DFT results

With Stillinger-Weber (force field), we obtain for Zn2SSe [Cm] a volume of 21.4 Å³/atom. Calculations on LaYO3 [P3m1] with DFT (r2SCAN) yield a volume of 15.0 Å³/atom. With DFT (PBE), we obtain for CrVO2S2 [Cmmm] a density of states within about 0.2 eV of the Fermi level of 0.428 states/eV per atom, a spin polarisation near the Fermi level of 62.28 % and a largest spin moment on one atom of 2.529 μB. With DFT (PBEsol), we obtain for Cd2GaIn3O8 [R-3m] an electron effective mass of 0.16 m_e. Calculations on GeSi2 [Imm2] (+0.8% biaxial strain in the (001) plane) with GFN1-xTB (tight binding) yield a volume of 22.9 Å³/atom. With DFT (LDA), we obtain for a free-standing 2D crystal of GeSe (+1% biaxial strain in its plane) a mean distance to the nearest neighbour of 2.486 Å, a height between the outermost atoms of 2.600 Å, a shortest distance from Ge to its first shell of neighbours of 2.486 Å and a longest distance from Ge to its first shell of neighbours of 2.650 Å. Calculations on KInP2S7 [C2] (+3% biaxial strain in the (010) plane, other dimensions held) with DFT (r2SCAN) yield a calculated band gap of 2.49 eV. Calculations on GeSi3 [P3m1] (+1.6% uniaxial strain along [0001]) with DFT (PBEsol) yield a volume of 21.0 Å³/atom.